Calculated properties

PBE0-D3(BJ)//ωB97X-D3(BJ) run on the gas-phase ligand exchange Zr(CH3)2F2 + Al(CH3)3 → Zr(CH3)3F + Al(CH3)2F (remark: not checked against measurements) finished: ΔH_rxn at 298 K = 34.4 kJ mol⁻¹
CCSD(T)//ωB97X-D3(BJ) run on the gas-phase ligand exchange Si(OCH3)4 + Zn(C2H5)2 → Si(CH2CH3)(OCH3)3 + Zn(C2H5)(CH3O) (remark: not checked against measurements) finished: ΔH_rxn at 298 K = 52.0 kJ mol⁻¹